- ZrAuAl2 (space group P4/mmm): LAK near-Fermi-level density of states (DOS, window half-width ≈ 0.2 eV) 0.377 states/eV per atom, mean Fermi speed 6.547 10⁵ m/s
- TeS2 (space group #164), ε_biax = +3% in the (0001) plane: rev-vdW-DF2 strain energy Es 13.32 meV per atom, ⟨σ∥⟩ (tension positive) 2.804 GPa
- W2RuCu (space group Cmmm): HSE06 calculated E_gap 0.00 eV
- AgIn2PSe2 (space group #119): HSE06 softest optical mode frequency at q = 0 (negative if unstable) 35.73 cm⁻¹
- LaCo2SiGe (space group #107): PET-OMat-S (machine-learned potential) V/N 16.7 Å³ per atom
- BaRh3Al2 (space group #191), with the lattice vectors of BaRh3Sn2: HSE06 (remark: doubtful: differences from other cells or methods may come from unequal k-meshes, smearings or other settings) near-Fermi-level density of states (DOS, window half-width ≈ 0.2 eV) 0.352 states/eV per atom
- HfZr3Pt8 (space group Immm): PET-OMAD-S (machine-learned potential) (remark: without LO-TO splitting) highest phonon wavenumber at q = 0 (without LO–TO splitting) 202 cm⁻¹
- LiK2BiF6 (space group R-3): PBEsol (remark: doubtful) hole conductivity effective mass (directional harmonic mean) 3.012 mₑ
- Ta2ZrAsP2 (space group #38): r2SCAN formation energy per atom -0.97 eV per atom
- ZrMo4 (space group #166): HSE06 softest optical mode frequency at q = 0 (negative if unstable) 191.6 cm⁻¹
- LaSc2RhZn2 (space group #107): PBEsol bulk modulus B0 81 GPa
- perovskite LaInO3, -2.25% uniaxial deformation along [100]: r2SCAN distance from O to its farthest first-shell neighbor 2.494 angstrom, average lateral strain 0.812 %
- MoRh2Al (space group P4/mmm): PBEsol (remark: without LO-TO splitting) highest phonon wavenumber at q = 0 (without LO–TO splitting) 347 cm⁻¹
- SrZrSi2O7 (space group C2), +2% biaxial strain in the (001) plane, other dimensions held: r2SCAN calculated lowest direct band-gap energy E_dir 5.052 eV
- MgCd2ZnS2O2 (space group #6): PBE0-1/3 transverse sound velocity vt of the polycrystalline aggregate 2.226 km/s, Debye temperature (elastic) 285.9 K
- Ta3Mo3Sb2 (space group #155): HISS V/N 16.9 Å³ per atom
- Hg7S6Se (space group R3m): PBEsol formation energy per atom -0.20 eV per atom
- Sn2H3Br (space group #63): rVV10 hole conductivity effective mass (directional harmonic mean) 0.236 mₑ
- Ru2PtNi (space group #47): SG4 (remark: without LO-TO splitting) highest phonon wavenumber at q = 0 (without LO–TO splitting) 240 cm⁻¹
- Ti6Si2P (space group P-62m): HSE06 (remark: doubtful: it includes the strain energy of another functional's geometry) formation energy per atom -0.94 eV per atom
- GaAl2PBi2 (space group P3m1): HSE06 near-Fermi-level density of states (DOS, window half-width ≈ 0.2 eV) 0.047 states/eV per atom
- Cr7Ge (space group #200), +1% (001) biaxial strain, out-of-plane dimension fixed: r2SCAN near-Fermi-level density of states (DOS, window half-width ≈ 0.2 eV) 0.771 states/eV per atom, strain energy Es 4.492 meV per atom, ⟨σ∥⟩ (tension positive) 5.981 GPa
- K3Ag3P2 (space group #166): SevenNet-0 (machine-learned potential) formation energy per atom -0.34 eV per atom
- Mo3SSe2Te3 (space group P3m1): LDA near-Fermi-level density of states (DOS, window half-width ≈ 0.2 eV) 0.429 states/eV per atom
- rhombohedral LaAlO3, applied [1-100]–[11-20] shear of +0.75%: PBEsol low-frequency dielectric constant 26.9 [measured: unstrained LaAlO3 (rhombohedral perovskite, R-3c): static permittivity 24 (approximate value)]
- LaAl3 (space group #166): vdW-DF2 calculated E_gap 0.00 eV
- TiPt2S2Se4 (space group #156), at p = 4 GPa: LDA near-Fermi-level density of states (DOS, window half-width ≈ 0.2 eV) 0.289 states/eV per atom
- KInO2 (space group #164): HSE06+BSE refractive index at λ = 589 nm from the Bethe–Salpeter equation 2.029
- NiAgIn (space group F-43m): TM V/N 17.9 Å³ per atom
- AlCrO2Cl2 (space group #25): r2SCAN+D3(BJ) (remark: doubtful: two programs disagree under rVV10) average electron effective mass 1.64 mₑ
- SrCo2Al9 (space group #191): r2SCAN lattice parameter a 7.851 angstrom, unit-cell edge length c 3.899 angstrom, density 3.577 g cm⁻³, average nearest-neighbor distance 2.500 angstrom [measured: a = 7.91, c = 3.96 Å (single crystal, X-ray diffraction), density 3.49 g/cm³ (single crystal, measured density)]
- PtNi3O6 (space group #146), ε_biax = +1% in the (0001) plane: r2SCAN highest spin moment of any atom 1.609 μB, strain energy Es 2.124 meV per atom, ⟨σ∥⟩ (tension positive) 3.498 GPa